## bare TiC(100), ordered monolayer of the thiol C4H10S (R-SH → RS* + ½ H2, R = butyl), 5.36 molecules per nm², 1 per cell
optB88-vdW on rev-vdW-DF2 geometries results
remark: not checked against measurements
reaction energy per molecule (from the uncoated surface and the gas, negative if favourable): -1.03 eV

## tetragonal WSi2 in I4/mmm, No. 139, Si_i
RPBE + transition-state theory with r2SCAN vibrations results
remark: the same calculation in r2SCAN missed its lab check on diffusion in compounds
log10 of the defect's own diffusion coefficient in cm²/s at 300 °C (along c): -19.7

## Co→Al substitution (Co in place of Al) at the Σ3 (111)[1-10] symmetric tilt GB in CsCl-structure IrAl, A = 0.62 nm² per solute
r2SCAN results
remark: not checked against measurements
segregation energy from a substitutional site in bulk IrAl (negative if bound) (most stable site): 0.40 eV

## indium gallium oxide (amorphous, 1 In per 2 Ga), O atom (bonded to 1 In and 3 Ga at 1.95 to 2.19 Å), quenched structure 3, no defects
HSE06 on r2SCAN geometries results
remark: such values missed their lab check; a learned potential made the glass
quadrupole coupling C_Q of ¹⁷O: 2.62 MHz

## gallium zinc oxide (amorphous, 1 Ga per 2 Zn), O atom (bonded to 2 Ga and 2 Zn; 2.99 Å from the defect) at an O vacancy (charge 0; the missing O was bonded to 3 Ga; nearest metals Ga at 1.4 Å, Ga at 1.7 Å, Ga at 2.4 Å, Zn at 3.4 Å and Zn at 3.7 Å)
LAK on r2SCAN geometries results
remark: such values missed their lab check; a learned potential made the glass; includes a lasting rearrangement of the glass
quadrupole coupling C_Q of ¹⁷O: -3.31 MHz

## Pd2Si in P-62m, Hf migration by the vacancy mechanism, on Pd's site, paired with a vacancy of Pd
r2SCAN results
remark: not checked against measurements; activation energies built on it missed their lab check
migration barrier (within the (001) plane): 1.32 eV
upper bound on the migration barrier (in all three dimensions): 1.96 eV
top of the highest hop in which the guest moves (above the lowest guest-vacancy pair): 1.32 eV

## hexagonal Ru in P63/mmc, No. 194, freestanding (11-20) thin film (t = 0.68 nm), 5 atomic layers thick, top surface covered by an ordered oxygen overlayer at 5 atoms nm⁻², T = 300 K, current ∥ [0001]
PBEsol on rescaled r2SCAN geometries results
remark: not checked against measurements; functionals differ widely on its moments
ballistic conductance per width: 8.36 G₀/nm
ballistic conductance per cross-sectional area: 0.962 ×10¹⁵ S/m²
ratio to the bulk's ballistic conductance per area: 0.568
ratio to the bulk's conductivity (at the same constant relaxation time): 0.172
ratio to the clean film's ballistic conductance (along the same crystal direction): 0.673

## OH-terminated α-cristobalite SiO2(101) with 4.9 single Si-OH groups per nm², band of the C-H stretch of CH3 bonded to N (one mode per cell) at the reacting site after the step Hf-O-H* + Hf(NMe2)4 → Hf-O-Hf(NMe2)3* + HNMe2 (earlier: HfCl4 binds at O-H and loses Cl as HCl, then H2O replaces the grafted group's Cl with OH, releasing HCl (three times)), supercell cross-section 1.6 nm²
r2SCAN+rVV10 results
remark: not checked against measurements; the product may have lower forms
infrared intensity (per cell, field normal to the surface): 22 km/mol

## F at the Σ13 (510)[001] symmetric tilt grain boundary in bcc W, one solute atom per 0.77 nm²
r2SCAN results
remark: only its sign was checked against measurements; the fracture surfaces are metastable
Rice-Wang change in the work of separation per solute atom (negative if embrittling) (solute at its most stable site on either fracture surface): -3.54 eV
change in the work of separation per area (solute at its most stable site on either fracture surface): -0.74 J/m²

## Ti substituting for Ni at the Σ5 (210)[001] symmetric tilt grain boundary in CsCl-type NiAl, 1.36 solute atoms per nm²
r2SCAN results
shortest Ti-Ni distance: 2.38 Å
shortest Ti-Al distance: 2.61 Å
expansion normal to the boundary, relative to the clean one: 0.11 Å

## W(NtBu)2(NMe2)2 adsorbed on bare bixbyite Y2O3(111), coverage 0.52 per nm², intact
r2SCAN+rVV10 results
net Bader charge on the adsorbate: -0.17 e
vacuum level shift on adsorption: -0.51 eV

## the reaction SiHCl3* → SiHCl2* + Cl* on Si-terminated tetragonal MoSi2(112) precovered with 19.4 Mo per nm², 1.24 nm² cell
optB88-vdW//rev-vdW-DF2 results
remark: the same calculation in rev-vdW-DF2 missed its lab check on clean surfaces' barriers; an adsorbed state may be short-lived; it may split as it lands; no saddle was found on the path; further bonds break past the saddle
energy of the proposed path's top above the adsorbed reactant: 0.29 eV

## amorphous ZrF4, ligand transfer F* + AlCl(CH3)2 → Cl* + AlF(CH3)2, which hands Cl to a top Zr atom (originally bonded to 6 F), 1.39 nm^2 surface supercell
r2SCAN+rVV10 results
remark: not checked against measurements; one site of one small amorphous model
energy of the most strongly bound state found (relative to the separated reactants): -1.90 eV
reaction energy (from the most strongly bound state found to the separated products): 1.94 eV

## the reaction Ni(CH3CH(CH2)CH3)Cl* → Ni(CH3C(CH2)CH3)Cl* + H* on Al-terminated Ni2Al3(10-11)
rev-vdW-DF2 results
remark: the barrier may be too low, as DFT didn't follow the whole path
C-H distance in the transition state (breaking bond): 1.52 Å
magnitude of the transition state's imaginary frequency (rigid slab): 762 cm-1
net Bader charge on the adsorbate in the transition state: -2.52 e
zero-point correction to the forward barrier: -0.08 eV

## regular Si-Si bond near the SiO2/strained-Si0.75Ge0.25(001) interface (lattice-matched in plane to Si), at a depth of 1.5 Å in the Si0.75Ge0.25 from interface 1, with 1 O + 3 Si as nearest neighbors
TASK results
remark: one site in one model; one charge is only metastable; the same calculation in HSE06 missed its lab check
transition level above valence band of Si0.75Ge0.25 (+2/0): -1.26 eV

## indium gallium oxide (amorphous, 1 In per 5 Ga), In atom (bonded to 6 O at 2.10 to 2.31 Å), quenched structure 6, no defects
HSE06 on r2SCAN geometries results
remark: such values missed their lab check, which had only other elements; a learned potential made the glass; the sign means little, as η is near 1
quadrupole coupling C_Q of ¹¹⁵In: -166 MHz

## gaseous SiEt(OMe)2, name: ethyldimethoxosilicon
binary-encounter-Bethe (BEB) theory on G0W0 levels//ωB97X-D3(BJ) results
remark: not checked against measurements
total electron-impact ionization cross section at 50 eV: 17.7 Å²
total electron-impact ionization cross section at 70 eV: 18.9 Å²
total electron-impact ionization cross section at 100 eV: 18.5 Å²
total electron-impact ionization cross section at 200 eV: 14.8 Å²
total electron-impact ionization cross section at 500 eV: 8.72 Å²
total electron-impact ionization cross section at 1000 eV: 5.30 Å²

## tetragonal CuAl2 in I4/mcm, No. 140, freestanding (100) thin film (t = 1.1 nm), atomic layers: 11, termination: Al on both faces, as-cut spacing to next Al layer: 1.09 Å, adsorbate: ordered F on top face, coverage: 3.5 atoms/nm², temperature: 300 K, transport direction: [001]
RPBE on rescaled r2SCAN geometries results
remark: not checked against measurements; partly reconstructed from the ideal cut
ballistic conductance per width: 12.6 G₀/nm
ballistic conductance per cross-sectional area: 0.870 ×10¹⁵ S/m²
ratio to the bulk's ballistic conductance per area: 0.771
ratio to the bulk's conductivity (at the same constant relaxation time): 0.615
ratio to the clean film's ballistic conductance (along the same crystal direction): 0.870

## missing O atom near the interface of amorphous Al2O3 with amorphous SiO2, 5.2 Å from interface 1 on the amorphous Al2O3 side
HSE06 results
remark: one site in one model; the glass itself may hold the carrier; includes a wider rearrangement of the stack; the carrier is trapped on other atoms nearby; a lower structure may be missing; this method missed its lab check
transition level above valence band of amorphous Al2O3 (+2/0): 4.47 eV

## AlN(0001) with a 3:4 ratio of adsorbed F to top-layer Al, surface Al atom (bonded to 3 N, and to Cl of the adsorbate; 1.8 Å below the adsorbate-free surface's top heavy atom) beside intact adsorbed AlMe2Cl, surface coverage 1.00 nm⁻²
r2SCAN ΔSCF on r2SCAN+rVV10 geometries results
remark: its lab check passed, but had no case like this; the slab has an unscreened polarization field; at best metastable, as a reacted form is lower; a bond of the surface opens
final-state (screening) part of the Al 2p3/2 shift (relative to the substrate's own line): 0.11 eV

## subsurface interstitial B under the Ir(100) surface, 1.7 B atoms/nm², most stable site up to 2.15 Å deep
rev-vdW-DF2 results
remark: the real surface reconstructs, unlike this one; a host atom moved far off its site
largest displacement of a host atom: 1.32 Å
strain energy of the host lattice: 2.26 eV

## H-free amorphous silicon oxycarbide with 9 at.% C (Si42C10O64 model), reaction Si-O + H2S → Si-SH + H-O of one molecule with one Si-O bond, attack on Si bonded to 4 O, cleaving one typical 1.63 Å bond to O that bridges 2 Si at 134°
r2SCAN on r2SCAN+rVV10 geometries results
remark: not checked against measurements; the glass is a bond-switching model
energy of the molecule beside the bond before it reacts (relative to the free gas and the empty glass): -0.18 eV

## Mn impurity in a Σ13 [001](510) symmetric tilt boundary of BCC Mo, substitutional at Mo site, 1.32 solute atoms/nm²
r2SCAN results
remark: the functionals differ on the solute's moment
magnetic moment of the Mn solute: 2.87 μB

## zinc-blende InP, O_P–C_P complex, charge 0, Cs symmetry, local vibrational mode: the 2nd highest of 6
r2SCAN results
remark: the structure may be metastable in r2SCAN
isotope shift of the harmonic wavenumber (¹³C in place of ¹²C at the defect's C): -19.8 cm-1

## hexagonal Ti2AlN in P63/mmc, No. 194, vacancy-assisted Cd migration, Al-site substitutional–vacancy pair, vacancy also on the Al site
PBEsol on r2SCAN geometries results
remark: the same calculation in r2SCAN missed its lab check; diffusion in real samples may be far faster
activation energy of diffusion with equilibrium vacancies (against bulk Al): 3.88 eV

## indium zinc oxide (amorphous, 1 In per 2 Zn), Zn atom (bonded to 4 O; 2.64 Å from the defect) at interstitial H (charge -1; as a hydroxyl; nearest metals Zn at 2.4 Å, In at 2.5 Å, Zn at 2.6 Å, In at 2.7 Å and Zn at 2.7 Å)
r2SCAN results
remark: such values missed their lab check; a learned potential made the glass; it may ionize in a larger cell; metals trap two of the electrons, and in HSE06 such forms are almost never as stable as charge +1
quadrupole coupling C_Q of ⁶⁷Zn: -17.1 MHz
field-gradient asymmetry η: 0.77

## monoclinic CuAl in C2/m, No. 12, random distribution of Cl on the Cu sublattice, c = 6.0/100 per lattice site, or 12% relative to Cu sites only
r2SCAN on PBEsol geometries results
remark: the lattice partly rebuilt itself on relaxing
rough share of the projected density of states at the Fermi level (on Al): 29 %
rough share of the projected density of states at the Fermi level (on Cu): 67 %
rough share of the projected density of states at the Fermi level (on Cl): 4 %

## tetragonal ZrSiO4 in I41/amd, No. 141, Pd_Zr, growth conditions chosen to minimise the dopant's formation energy, chemical potentials of -0.08 eV (Pd) and -9.29 eV (Zr) referenced to the elements
r2SCAN with HSE06 band edges results
remark: not checked against measurements
formation energy with Fermi level at valence band top (charge 0): 3.98 eV
formation energy with Fermi level at valence band top (charge -1): 6.01 eV
formation energy with Fermi level at valence band top (charge -2): 9.15 eV
formation energy with Fermi level in mid gap: 2.70 eV

## an extra Nb atom in amorphous W4N, relaxed from the largest voids, mean over sites
r2SCAN results
remark: not checked against measurements; a learned potential made the glass
solution energy (against bulk Nb): 0.33 eV

## Si-rich a-SiN:H with 13 at.% H (Si52N56H16 model), reaction Si-N + HCl → Si-Cl + H-N of one molecule with one Si-N bond, at the top of the reaction barrier for one typical 1.71 Å bond, first shell of the attacked Si: 4 N, of the leaving N: 3 Si at 105° and 117° to the bond
r2SCAN+rVV10 results
remark: the glass is a bond-switching model; the attacked bond doesn't fully break
imaginary wavenumber with the rest of the glass held still: 936 cm-1
distance from the attacked Si to the leaving N: 1.76 Å
distance from the attacked Si to the molecule's Cl: 2.69 Å
distance from the molecule's Cl to the transferred H: 1.50 Å
distance from the leaving N to the transferred H: 1.47 Å

## a free-standing (011) film of 8 cation layers cut from polar orthorhombic (Pca21) HfO2, polar axis c, with 3 × (O added as a peroxide) on each face per 37 Å² cell
r2SCAN+rVV10 results
remark: not checked against measurements; includes the effect of the field from its faces' net charge; the bare film is only metastable
energy change from the bare film (per O added as a peroxide, taking up O2, negative if favorable): 0.375 eV

## an extra B atom in amorphous Ru50Ta50, in one cell, at the most stable site, with nearby atoms Ru 2.08, Ru 2.14, Ru 2.18, Ta 2.31, Ru 2.50, Ta 2.59, Ta 2.61, Ta 2.67 Å away
r2SCAN results
remark: a learned potential made the glass
vibrational frequency of B in the fixed host (lowest of three modes): 302 cm⁻¹
vibrational frequency of B in the fixed host (middle of three modes): 531 cm⁻¹
vibrational frequency of B in the fixed host (highest of three modes): 660 cm⁻¹